First-principles data

layered LiCoO2 (R-3m), +1.5% biaxial strain in the (0001) plane / GW (G0W0 from PBE) / computed lowest direct bandgap 1.997 eV
antifluorite Rb2O / GW (G0W0 from PBE) / computed lowest direct bandgap 3.422 eV